Calculated properties

Mg3ZnIn2 [P-62m]
functional: r2SCAN meta-GGA
energy of formation: -0.04 eV/atom